Compound  Case  Method  Remark  Calculated E_CBM − E_VBM at 2 V/nm [eV]
CuInP2S6-type monolayer of CuGaP2Se6 in its polar form  the polar form is taken with its dipole pointing up, in an applied vertical field D/ε0, positive upward, atoms held fixed  r²SCAN+rVV10  not checked against measurements  1.223